{"compound": "near-interface O dangling bond back-bonded to two Al for amorphous Al2O3 on monolayer MoS2", "system": "1.7 Å deep in a-Al2O3, measured from interface 1", "method": "HSE06+D3(BJ)", "remark": "one site in one model; the glass itself may hold the carrier; this method missed its lab check", "transition level above valence band of monolayer MoS2 (0/-1) [eV]": 0.14, "transition level below conduction band of monolayer MoS2 (0/-1) [eV]": 1.98, "transition level above valence band of amorphous Al2O3 (0/-1) [eV]": 0.76, "transition level below conduction band of amorphous Al2O3 (0/-1) [eV]": 4.68}
{"compound": "the gas-phase reaction ZnCl2 + H2O → ZnCl(OH) + HCl", "method": "r2SCAN-D4//PBE0-D3(BJ)", "remark": "not checked against measurements", "reaction enthalpy at 298 K [kJ/mol]": 83.6}
{"compound": "amorphous indium gallium oxide (1:5 In:Ga) with one O replaced by N", "system": "Ga–O bond distances of 1.83, 1.95 and 1.95 Å at this oxygen site before the defect is introduced", "method": "r2SCAN meta-GGA", "remark": "a learned potential made the glass; not checked against measurements, and a related check on crystals missed; a single hole may be bound too weakly; one site in one model", "transition level below conduction band (+1/0) [eV]": 0.89, "transition level below conduction band (0/-1) [eV]": 0.20, "transition level above valence band (+1/0) [eV]": 1.15, "transition level above valence band (0/-1) [eV]": 1.84}
{"compound": "reaction CoCl(OH)(g) + e⁻ → Co(OH)(g) + Cl⁻(g)", "method": "PBE0-D3(BJ)//ωB97X-D3(BJ)", "remark": "not checked against measurements", "thermochemical threshold energy at 0 K [eV]": 0.96}
{"compound": "otherwise clean GaN(10-10)", "system": "reaction H2(g) + CH3* → H* + CH4(g) (exchange with a surface group; the molecule's H atom bonds to the surface group's C atom, and the rest of the molecule stays on the surface) at a surface Ga atom, a neighbouring N bears H, 1.32 nm² cell", "method": "transition-state theory on rev-vdW-DF2//r2SCAN+rVV10", "remark": "not checked against measurements", "log10 of the rate of crossing the barrier in s⁻¹ (from the gas at 1 Torr, per free site, 700 °C)": -2.3, "log10 of the rate of crossing the barrier in s⁻¹ (from the gas at 1 Torr, per free site, 900 °C)": -1.3, "log10 of the rate of crossing the barrier in s⁻¹ (from the gas at 1 Torr, per free site, 1100 °C)": -0.7}
{"compound": "otherwise H-covered Si(110)", "system": "reaction Si2H6(g) → SiH3* + SiH3* (dissociative adsorption) at two bonded surface atoms (bare Si and bare Si), 1.25 nm² cell", "method": "transition-state theory on HSE06-D3(BJ)//r2SCAN+rVV10 with a ωB97M-V cluster correction", "remark": "r2SCAN+rVV10 missed its lab check on barriers", "log10 of the rate constant of crossing the barrier in s⁻¹ (from the adsorbed state, 800 °C)": 9.8, "log10 of the rate constant of crossing the barrier in s⁻¹ (from the adsorbed state, 1000 °C)": 10.2}
{"compound": "H-containing amorphous SiBCN (8 at.% H, simulated as Si28B24N54C8H10)", "system": "reaction B-N + NH3 → B-NH2 + H-N of one molecule with one B-N bond, scission of a representative 1.44 Å B–N bond, attacked B attached to 2 N and 1 C, leaving-group N to 2 B and 1 Si at 98° and 129° relative to the scissile bond", "method": "PBE0-D3(BJ) on r2SCAN+rVV10 geometries", "remark": "the glass is a bond-switching model; this glass's gap and easiest reactions may be those of defects", "computed gap of the cell at Γ (before the molecule comes) [eV]": 3.82, "computed gap of the cell at Γ (with the molecule beside it, before it reacts) [eV]": 4.50}
{"compound": "N2 adsorbed on bare Cu(111)", "system": "coverage 1.14 per nm², intact", "method": "rev-vdW-DF2", "remark": "the same calculation in r2SCAN+rVV10 missed its lab check", "adsorption energy (negative if bound) [eV]": -0.03}
{"compound": "AlEt3 adsorbed on Ru(0001), with a quarter layer of O in hcp hollows (2×2)", "system": "coverage 0.99 × 10¹⁴ cm⁻², molecular state", "method": "rev-vdW-DF2", "shortest bond from adsorbate Al to surface O [Å]": 1.89}
{"compound": "an isolated pair of neutral Xe and Hg atoms", "system": "lowest electronic state found, relative to the separate atoms", "method": "scalar-relativistic Hartree-Fock", "remark": "not checked against measurements", "interaction energy (2.6 Å apart) [eV]": 2.022, "interaction energy (2.8 Å apart) [eV]": 1.245, "interaction energy (3 Å apart) [eV]": 0.770, "interaction energy (3.25 Å apart) [eV]": 0.421, "interaction energy (3.5 Å apart) [eV]": 0.229, "interaction energy (3.75 Å apart) [eV]": 0.123}
{"compound": "clean (110) facet of W", "system": "reaction HfCp2Me2 → Hf(C5H5)2Me* + Me* (HfCp2Me2 = bis(cyclopentadienyl)dimethylhafnium) at a full inhibitor layer of acetic acid (bound by AcOH → C2H3O2* + ½ H2; 7.4 per nm²), cell footprint 1.48 nm², gas pressure set to 10 Pa", "method": "transition-state theory on rev-vdW-DF2//r2SCAN+rVV10", "remark": "not checked against measurements; from a constrained structure, not a true saddle; with estimated vibrations", "log10 of the rate constant of the reaction from the adsorbed state in s⁻¹ (250 °C)": -58.2}
{"compound": "gaseous TaCl5(NHMe2)", "system": "name: pentachloro(dimethylamine)tantalum", "method": "PBE0-D3(BJ)//ωB97X-D3(BJ)", "remark": "not checked against measurements", "vertical ionization energy [eV]": 10.13, "adiabatic ionization energy (the cation is in loosely held pieces) [eV]": 8.76, "vertical electron affinity [eV]": 1.90, "adiabatic electron affinity [eV]": 2.18, "anion vertical detachment energy [eV]": 2.45}
{"compound": "CuAu-I ordered In0.5Ga0.5As", "space_group": "P-4m2", "system": "v_Ga, M_tot = 1 μ_B at q = -2, M_tot = 0 μ_B at q = -3", "method": "DD-r2SCAN", "remark": "such values missed their lab check", "relaxation energy (charge -2, from the geometry of charge -3) [eV]": 0.11, "Huang Rhys factor (charge -2, from the geometry of charge -3)": 12, "effective phonon energy (charge -2, along the -2/-3 configuration coordinate) [meV]": 8, "relaxation energy (charge -3, from the geometry of charge -2) [eV]": 0.25, "Huang Rhys factor (charge -3, from the geometry of charge -2)": 21, "effective phonon energy (charge -3, along the -2/-3 configuration coordinate) [meV]": 11}
{"compound": "COS on am-HfO2 with a surface OH concentration of 6.7×10¹⁴ cm⁻²", "system": "coverage 0.84 × 10¹⁴ cm⁻², molecular state", "method": "r2SCAN+rVV10", "remark": "one small patch, and a learned potential made the glass", "deformation energy of the surface [eV]": 0.01, "deformation energy of the adsorbate [eV]": 0.00, "interaction energy of the deformed adsorbate and surface [eV]": -0.54, "nonlocal dispersion term of the adsorption energy [eV]": -0.29, "zero-point energy change on adsorption [eV]": 0.01, "highest harmonic wavenumber of the adsorbate [cm-1]": 2096}
{"compound": "isolated neutral Se–Hf atom pair", "system": "lowest electronic state found, relative to the separated-atom limit", "method": "scalar-relativistic CCSD(T)", "remark": "not checked against measurements; lacks spin-orbit coupling, which matters here; less sure, as one determinant describes the pair poorly", "interaction energy (1.2 Å apart) [eV]": 79.61}
{"compound": "gas-phase dissociative electron attachment e⁻ + ZnEtF → ZnF + C2H5⁻", "method": "CCSD(T)//ωB97X-D3(BJ)", "remark": "not checked against measurements", "thermochemical threshold energy at 0 K [eV]": 3.36}